r2SCAN + a Boltzmann size-effect model gives C54 TiGe2 in Fddd ((001) top surface, current along [110], single crystal with fully diffuse surfaces, with a the shortest axis and c the longest) (remark: not checked against measurements; its bulk resistivity comes from a calculation that missed its lab check) a thin-film resistivity at 295 K (5 nm thick) of 22.7 μΩ cm, a thin-film resistivity at 295 K (10 nm thick) of 18.8 μΩ cm and a thin-film resistivity at 295 K (20 nm thick) of 16.6 μΩ cm.